DFT results

Crystal & Space group & Case & Method & Remark & Result \\
\hline
single F-for-O substitution in an amorphous oxide with cation composition In:Ga:Zn = 2:1:2 & - & O site originally coordinated by two Zn (1.93, 1.93 Å) and two In (2.16, 2.22 Å), Fermi level at the CBM, relative to ½F2 and ½O2 & DD-PBE0 & a learned potential made the glass; not checked against measurements; one site in one model & charged-state formation energy (q = +1) -0.33 eV \\
bixbyite In2O3 & - & chromium substituting for indium (Cr_In), charge 0, spin 3/2, on the In site with 6 O at a mean 2.18 Å, about S6 symmetry, nucleus: O with 1 Cr at 2.05 Å and 3 In at 2.16 to 2.23 Å, 2.05 Å from the atom with the most spin, mean of 6 alike & r2SCAN on HSE06 geometries & in a test radical the isotropic part was over 25% off the all-electron value & isotropic hyperfine parameter a for ¹⁷O 0.56 MHz; ¹⁷O axial hyperfine parameter b with A∥ = a + 2b 1.01 MHz \\
gas-phase ion-pair formation e⁻ + AlH(NEtMe2) → AlH⁻ + NEtMe2⁺ + e⁻ & - & - & PBE0-D3(BJ)//ωB97X-D3(BJ) & not checked against measurements & thermochemical onset at 0 K 7.88 eV \\
cassiterite (SnO2) & - & tungsten substituting for tin (W_Sn), total spin moment of 0 μB in the +2 charge state and 1 μB in the +1 charge state & HISS & this method missed its lab check & (2+/+) charge transition level above the VBM 2.45 eV; (2+/+) charge transition level below the CBM 1.60 eV \\
CHF=CH → C2HF + H (gas phase) & - & parent molecule: 2-fluorovinyl radical & ωB97M-V//ωB97X-D3(BJ) & not checked against measurements & bond cleavage energy at 0 K 2.05 eV \\
e + NH2OH → OH + NH2+ + 2e (dissociative ionization, gas phase) & - & parent molecule: hydroxylamine & B2GP-PLYP-D3(BJ)//ωB97X-D3(BJ) & this method's mean absolute error is over its lab check's limit & thermochemical onset at 0 K 13.61 eV \\
gas-phase abstraction from BBr3 by SiH3 to form BBr2 and SiH3Br & - & - & r2SCAN-D4//ωB97X-D3(BJ) & - & enthalpy change from reactants to products at 298 K 24.8 kJ mol⁻¹ \\
perovskite CaTiO3 with 1 Mg substituting for Ti and 1 O vacancy per 8 formula units & - & lowest-energy config. found, stress σ = 0, s.g. P1 & r2SCAN+rVV10 & not checked against measurements & average distance from Ca to its bonded neighbors 2.459 angstrom; shortest Ca–ligand distance 2.263 angstrom; ECoN(Ca) 7.3; maximum displacement of calcium atoms from their ideal sites 0.34 angstrom; average distance from Ti to its bonded neighbors 1.942 angstrom; shortest Ti–ligand distance 1.743 angstrom \\
amorphous 3:1:2 indium-gallium-zinc oxide & - & Zn atom (neighbours O at 1.83, 1.90 and 1.92 Å; nearest metal Zn at 2.83 Å; 2.49 Å from the defect) at an O vacancy (charge +2; the missing O was bonded to 2 In and 2 Zn; nearest metals Zn at 1.9 Å, In at 2.2 Å, In at 2.3 Å, Zn at 2.5 Å and In at 3.6 Å) & LAK on r2SCAN geometries & such values missed their lab check; a learned potential made the glass & nuclear quadrupole coupling constant C_Q of ⁶⁷Zn 52.1 MHz; asymmetry parameter of the nuclear quadrupole interaction 0.47 \\
the reaction Al(CH3CH(CH2)CH3)F2* → AlF2* + CH3CH(CH2)CH3* on Al-terminated Al3Ti(110) & - & - & r2SCAN+rVV10//rev-vdW-DF2 & this method puts whole depositions too far uphill & reaction energy with each species adsorbed separately 0.64 eV \\
amorphous Al2O3 with 7.2 OH/nm² & - & reaction O-H* + MoCl5 → O-MoCl4* + HCl at a full inhibitor layer of pyrrole (bound by pyrrole + OH* → C4H4N* + H2O; 2.7 per nm²), less one molecule per cell,, supercell area of 1.11 nm² & rev-vdW-DF2//r2SCAN+rVV10 & not checked against measurements; one patch of a glass that a learned potential made; the slab has a lower form & reaction energy to the adsorbed products, relative to the separated reactants -1.26 eV \\
bare NiAl(110) surface & - & surface Al atom (bonded to 6 Ni and 4 Al, and to N and Si of the adsorbate; level with the adsorbate-free surface's top heavy atom) beside reacted trisilylamine (split into H7NSi3 (on Al and Ni) and 2 × H (on Ni)), adsorbed at a surface density of 1.08 × 10¹⁴ per cm² & RPBE ΔSCF on r2SCAN+rVV10 geometries & its lab check passed, but had no case like this; other products may be lower & ΔEB(Al 2p3/2) relative to the substrate line 0.59 eV \\
*CHCH2OH → *CCH2OH + *H over Ru(0001) & - & - & RPBE//rev-vdW-DF2 & not checked against measurements & reaction energy with each species adsorbed separately -0.48 eV \\
Ce-doped polar orthorhombic ZrO2 (Pca2₁) with Ce on 6.25% of cation sites & - & (111) film, +1% biaxial strain, one Zr30Ce2O64 SQS & r2SCAN+rVV10 & - & mean Ce charge state from Bader partitioning, positive for electron loss 2.41 e; mean Zr charge state from Bader partitioning, positive for electron loss 2.69 e; mean O charge state from Bader partitioning, positive for electron loss -1.34 e \\
free-standing (001) slab of polar orthorhombic (Pca21) HfO2 with 4 cation layers & - & polar along c, unpassivated, lateral cell optimized, areas and face polarities as cut & r2SCAN+rVV10 & not checked against measurements; the film left that phase as it relaxed, and what it became depends on the search & cation-plane spacing d(1–2), numbered inwards from the face at the positive end of the polarisation 2.489 angstrom; cation-plane spacing d(2–3), numbered inwards from the face at the positive end of the polarisation 2.840 angstrom; cation-plane spacing d(3–4), numbered inwards from the face at the positive end of the polarisation 2.489 angstrom \\
W & Im-3m & in tension along [100], other stresses relaxed & r2SCAN meta-GGA & - & strain energy at 1% tensile strain 2.2 meV/atom; strain energy at 2.5% tensile strain 13.4 meV/atom; strain energy at 5% tensile strain 49.7 meV/atom; strain energy at 7.5% tensile strain 103.6 meV/atom; strain energy at 10% tensile strain 169.9 meV/atom; strain energy at 12.5% tensile strain 241.1 meV/atom \\